Simulation summary

LDA predicts that neutral interstitial N in Zr₃TiN₄ (Cmmm) (supercell size: 32 atoms) has a mean density of states in a window of roughly ±0.4 eV centred on EF of 0.336 states/eV per atom.

PBEsol gives neutral Ru on the Cu site in NbRu₂Cu (P4/mmm) (supercell size: 32 atoms) a mean density of states in a window of roughly ±0.4 eV centred on EF of 0.876 states/eV per atom.

HSE06 predicts that Ti13Mo13SiC25 (R3) has a mean density of states in a window of roughly ±0.4 eV centred on EF of 0.063 states/eV per atom.

vdW-DF3-opt1 predicts that BaSrCa₂Zn₄Sn₄ (C2/m) has a mean density of states in a window of roughly ±0.4 eV centred on EF of 0.256 states/eV per atom and an energy of mixing ΔE_mix (reference states: BaCaZn₂Sn₂ and SrCaZn₂Sn₂, both in space group P-3m1) of 3.550 meV/atom.

LDA gives HfPd9Zn2 (P4/mmm) a mean density of states in a window of roughly ±0.4 eV centred on EF of 0.817 states/eV per atom.

r²SCAN predicts that Rh₄GaAl₃ (P4/mmm) has a mean density of states in a window of roughly ±0.4 eV centred on EF of 0.341 states/eV per atom.

LDA predicts that PtAu (Pmmn) has a mean density of states in a window of roughly ±0.4 eV centred on EF of 1.005 states/eV per atom.

PBEsol gives Cr substituting for Fe in Fe4PtPd (F-43m) (1 in 16) (remark: doubtful) a mean density of states in a window of roughly ±0.4 eV centred on EF of 0.858 states/eV per atom, a spin polarisation of the electronic states near the Fermi level of -14.95 %, a total spin moment ms of the cell of 35.38 Bohr magnetons and a maximum local spin moment of 2.412 Bohr magnetons.

HSE12 gives As substituting for Pd in TiPd₂ (I4/mmm) (on 1 of 18 sublattice sites) a mean density of states in a window of roughly ±0.4 eV centred on EF of 0.290 states/eV per atom.

PBEsol predicts that As substituting for In in D019 Ti3In (P63/mmc) (16.7% As) has a mean density of states in a window of roughly ±0.4 eV centred on EF of 1.163 states/eV per atom.

BEEF-vdW predicts that Cd substituting for Zn in RuZn₄ (I4/m) (on 1 of 20 sublattice sites) has a mean density of states in a window of roughly ±0.4 eV centred on EF of 0.390 states/eV per atom.

optB88-vdW predicts that 1T-niobium diselenide has a mean density of states in a window of roughly ±0.4 eV centred on EF of 0.553 states/eV per atom.

HISS+SOC predicts that Sn substituting for Ta in tantalum disilicide (TaSi₂) (P3₁12) (on 1 of 9 sublattice sites) has a mean density of states in a window of roughly ±0.4 eV centred on EF of 0.243 states/eV per atom.

SOGGA gives Mn₄Al₃GaGe₄ (I4mm) a mean density of states in a window of roughly ±0.4 eV centred on EF of 0.542 states/eV per atom, a spin polarisation of the electronic states near the Fermi level of -40.17 %, a maximum local spin moment of 1.726 Bohr magnetons and an energy of mixing ΔE_mix (reference states: MnGaGe and MnAlGe, both in space group P4/nmm) of 0.658 meV/atom.

r²SCAN gives neutral interstitial Ba in Na₁₆Ba₆N (Im-3m) (supercell size: 46 atoms) a mean density of states in a window of roughly ±0.4 eV centred on EF of 0.748 states/eV per atom.

HSE06 gives a neutral Ag-on-La antisite in La2Ni3AgSi4 (P-4m2) (30-atom cell) a mean density of states in a window of roughly ±0.4 eV centred on EF of 0.366 states/eV per atom.

PBEsol gives a neutral F vacancy in BaGaSbF (P4/nmm) (32-atom cell) a mean density of states in a window of roughly ±0.4 eV centred on EF of 0.251 states/eV per atom.

LDA gives a neutral Cu vacancy in AgCuAl3 (I4mm) (45-atom cell) (remark: doubtful) a mean density of states in a window of roughly ±0.4 eV centred on EF of 0.344 states/eV per atom.

r²SCAN predicts that Ge substituting for Si (site 5 of 5) in HfCo₂NiSi₅ (P3m1) (on 1 of 20 sublattice sites) has a mean density of states in a window of roughly ±0.4 eV centred on EF of 0.350 states/eV per atom.

r²SCAN gives neutral interstitial Pd in BaPt₄Pd₈ (C2/m) (supercell size: 26 atoms) a mean density of states in a window of roughly ±0.4 eV centred on EF of 1.034 states/eV per atom.

HSE06+D3(BJ) predicts that a neutral S monovacancy (site 2 of 2) in Hf₃S₄Te₂ (P-3m1) (supercell size: 36 atoms) has a mean density of states in a window of roughly ±0.4 eV centred on EF of 0.193 states/eV per atom.

r2SCAN-L predicts that NiCu₂Si (I-4m2) has a mean density of states in a window of roughly ±0.4 eV centred on EF of 0.428 states/eV per atom.

PBEsol gives O substituting for N in Nb₅C₄N (R-3m) (on 1 of 4 sublattice sites) a mean density of states in a window of roughly ±0.4 eV centred on EF of 0.378 states/eV per atom.

PBEsol gives neutral Zn on the Mg site in Mg₂CoZn₃ (R-3m) (supercell size: 24 atoms) a mean density of states in a window of roughly ±0.4 eV centred on EF of 0.464 states/eV per atom.